Computed values

formula	system	method	remark	static permittivity perpendicular to c (at fixed strain)	static permittivity along c (at fixed strain)
Zn-Mo co-doped wurtzite GaN with 6.25% Zn and 2.08% Mo on the cation sites	zero stress, one Ga44Zn3MoN48 special quasirandom structure (SQS)	PBEsol	not checked against measurements	10.95	12.67
wurtzite GaN with Zn on 4.17% of the cation sites and O on 4.17% of the anion sites	zero stress, one Ga46Zn2N46O2 special quasirandom structure (SQS)	r²SCAN	not checked against measurements	9.69	10.71
Mg-Ti co-doped wurtzite AlN with 16.7% Mg and 16.7% Ti on the cation sites	(0001) film, biaxial strain ε = +2%, one quasi-random cation arrangement in an Al32Mg8Ti8N48 cell	LDA	not checked against measurements	10.07	13.85
Zn-Ge co-doped wurtzite AlN with 16.7% Zn and 16.7% Ge on the cation sites	zero stress, one Al32Zn8Ge8N48 special quasirandom structure (SQS)	LDA	-	9.02	10.20
wurtzite AlN containing 16.7 at.% boron relative to total cations	(0001) film, biaxial strain ε = -3%, one quasi-random cation arrangement in an Al40B8N48 cell	LDA	not checked against measurements	8.12	10.46
wurtzite AlN with Ca on 4.17% of the cation sites and O on 4.17% of the anion sites	stress-free, one quasi-random Al46Ca2N46O2 cell	LDA	-	8.18	9.92
Mg-W co-doped wurtzite GaN with 6.25% Mg and 2.08% W on the cation sites	zero stress, one Ga44Mg3WN48 special quasirandom structure (SQS)	r²SCAN	not checked against measurements	10.01	11.35
wurtzite AlN containing 33.3 at.% yttrium relative to total cations	(0001) film, biaxial strain ε = +2%, one quasi-random cation arrangement in an Al32Y16N48 cell	r²SCAN	not checked against measurements	10.83	14.86